Compound & Case & Functional & Remark & Result \\
\hline
wurtzite AlN with Gd on 33.3% of the cation sites & (0001) film at 0% biaxial strain, one quasi-random Al32Gd16N48 cell, uniform polarization reversal through the layered hexagonal structure & r2SCAN+rVV10 & not checked against measurements & switching barrier E$_b$ 374.4 meV per formula unit; energy difference between the reversed and initial states at fixed dopant positions 2.4 meV per formula unit \\
wz-GaN:Li,Zr with 2.08% Li and 4.17% Zr as percentages of all cation sites & zero stress, single Ga$_{45}$Zr$_2$LiN$_{48}$ SQS, lowest-energy unconstrained switching path found, 48 f.u. reversed & LDA & not checked against measurements & switching barrier E$_b$ 110.5 meV per formula unit \\
polar orthorhombic (Pca21) Hf0.5Zr0.5O2 with Gd on 6.25% of the cation sites, Ce on 3.12% of the cation sites and compensating vacancies on 1.56% of the O sites & stress-free, one quasi-random Zr15Hf14Gd2CeO63 cell, uniform polarization reversal through the tetragonal structure & HSE06 on r2SCAN+rVV10 geometries & not checked against measurements & switching barrier E$_b$ 43.5 meV per formula unit \\
wurtzite Al0.75Sc0.25N with B on 8.33% of the cation sites & stress-free, one quasi-random Al32Sc12B4N48 cell, lowest unconstrained path found for polarization reversal in 48 formula units & HSE06 on r2SCAN+rVV10 geometries & not checked against measurements & switching barrier E$_b$ 47.5 meV per formula unit \\
Hf$_{0.5}$Zr$_{0.5}$O$_2$:Mg (Pca2₁, 3.12% cation-site substitution, 1.56% of O sites vacant for charge balance) & zero stress, single Zr$_{16}$Hf$_{15}$MgO$_{63}$ SQS, lowest-energy unconstrained switching path found, 32 f.u. reversed & r²SCAN & not checked against measurements; its saddle is one of uniform reversal & switching barrier E$_b$ 45.8 meV per formula unit \\
w-ZnO:Be with Be at 41.7% of cation sites & zero stress, single Zn$_{28}$Be$_{20}$O$_{48}$ SQS, lowest-energy unconstrained switching path found, 48 f.u. reversed & r²SCAN & not checked against measurements & switching barrier E$_b$ 44.7 meV per formula unit \\
polar orthorhombic (Pca21) Hf$_{0.5}$Zr$_{0.5}$O$_2$ with Ce on 6.25% of the cation sites & (111) film with ε$_{xx}$ = ε$_{yy}$ = -3% in the film plane, one Hf$_{15}$Zr$_{15}$Ce$_2$O$_{64}$ SQS supercell, all polar units switched together via the tetragonal phase & LDA & not checked against measurements & switching barrier E$_b$ 39.2 meV per formula unit; energy difference between the reversed and initial states at fixed dopant positions 12.4 meV per formula unit; spontaneous polarization P$_s$ (half the switched charge along c) 59.1 μC/cm² \\
ZrO$_2$:Sc (Pca2₁, 6.25% cation-site substitution, 1.56% of O sites vacant for charge balance) & (001) film, -3% biaxial strain, one Zr$_{30}$Sc$_2$O$_{63}$ SQS, lowest-barrier unconstrained switching path found, 32 f.u. & LDA & not checked against measurements; the path passes a structure below both polar states & switching barrier E$_b$ 25.7 meV per formula unit \\
Hf$_{0.5}$Zr$_{0.5}$O$_2$:Ca (Pca2₁, 3.12% cation-site substitution, 1.56% of O sites vacant for charge balance) & (111) film, -1% biaxial strain, one Zr$_{16}$Hf$_{15}$CaO$_{63}$ SQS, lowest-barrier unconstrained switching path found, 32 f.u. & PBEsol & not checked against measurements & switching barrier E$_b$ 37.5 meV per formula unit \\
wz-AlN:Zn,Si with 8.33% Zn and 8.33% Si as percentages of all cation sites & biaxially strained (0%) (0001) film, single Al$_{40}$Zn$_4$Si$_4$N$_{48}$ SQS, coherent polarization reversal through the layered hexagonal phase & r²SCAN & not checked against measurements & switching barrier E$_b$ 460.1 meV per formula unit; energy difference between the reversed and initial states at fixed dopant positions 0.7 meV per formula unit; spontaneous polarization P$_s$ (half the switched charge along c) 136.2 μC/cm² \\
polar orthorhombic (Pca21) Hf0.5Zr0.5O2 with Gd on 3.12% of the cation sites and F on 1.56% of the anion sites & stress-free, one quasi-random Zr16Hf15GdO63F cell, uniform polarization reversal with the polar and spacer layers swapping roles & r2SCAN+rVV10 & not checked against measurements; another path to the same state is lower & switching barrier E$_b$ 98.6 meV per formula unit \\
wurtzite AlN with Y on 16.7% of the cation sites & (0001) film at +2% biaxial strain, one quasi-random Al40Y8N48 cell, lowest unconstrained path found for polarization reversal in 48 formula units & LDA & not checked against measurements & switching barrier E$_b$ 58.4 meV per formula unit \\